Within PBEsol, HfNbN2 [P4/mmm] is found to have a density of 11.35 g/cm^3, an avg. NN distance rNN of 2.220 Å, a unit cell dimension a of 3.140 Å, a c-axis lattice parameter of 4.443 Å and a Hf-site bond length averaged over the 6 nearest neighbours of 2.221 Å. Within PBEsol, AlGaIn2N4 [P3m1] is found to have an electron effective mass m* of 0.09 m0. monoclinic HfO2 [P21/c] was studied in GW (G0W0 from PBE), where its theoretical VBM–CBM gap equals 5.6 eV. Experiment gives it a band gap of 5.8 eV (monoclinic). MnNi [P4/mmm] (+1.5% uniaxial strain along [001], other dimensions held) was studied in r2SCAN, where its total magnetic moment per atom equals 0.0 Bohr magnetons per atom. Within LDA, ordered Ta0.5Nb0.5N [P-6m2] is found to have a unit cell dimension a of 2.917 Å, a c-axis lattice parameter of 5.702 Å, a density of 11.93 g/cm^3, an avg. NN distance rNN of 2.204 Å, a minimum first-shell coordination distance d_min of Nb of 2.210 Å and a d_max from Nb to its first coordination shell of 2.210 Å. Within PBE, Tb4NiCd [F-43m] is found to have a heat of formation of -0.3 eV per atom. WS2 [P63/mmc] was studied in LDA, where its lowest optical-branch frequency at the BZ center (negative for an imaginary mode) equals 32.73 1/cm. Within PBEsol, In2Au [P-3m1] is found to have a heat of formation of -0.1 eV per atom. In the lab, In2Au (Fm-3m) shows a formation enthalpy of -18 kcal/mol (298.15 K). Within r2SCAN, TiZr2Hf2N5 [R-3m] is found to have an average DOS within approximately ±0.2 eV of the Fermi level of 0.355 states/eV per atom. Within PBE, Sn2GeTe3 [P-3m1] (+5.4% shear strain between [1-100] and [11-20]) is found to have an energy relative to the unstrained structure of 9.406 meV/atom and a shear stress of 1.786 GPa. Ag2GeO2 [C2/c] was studied in PBE, where its theoretical VBM–CBM gap equals 1.2 eV. Within HSE06@PBE, Zn2MgTe3 [P63mc] (on the lattice of CdZn2Te3) is found to have a theoretical VBM–CBM gap of 2.2 eV.